DFT results

Ag1 Br9 Cs3 Mn2 (P-3m1, No. 164) by r2SCAN+U+rVV10 -> volume 30.9 Å³/atom
Al1 Au4 Ge1 (C2/c, No. 15) by r2SCAN -> volume 18.0 Å³/atom
Ga2 Pt1 Sc6 (Immm, No. 71) by r2SCAN -> volume 20.7 Å³/atom
Ni1 Pd3 Y4 (Pmm2, No. 25) by r2SCAN -> volume 21.8 Å³/atom
Mn3 Mo2 Si1 (R-3m, No. 166) by r2SCAN -> volume 13.2 Å³/atom
O7 Ti2 V2 (P1, No. 1) by r2SCAN+U -> volume 12.1 Å³/atom
La2 Ni9 Sb1 (Cmmm, No. 65) by r2SCAN -> volume 14.8 Å³/atom
N8 Zr7 (P-1, No. 2) by r2SCAN -> volume 12.7 Å³/atom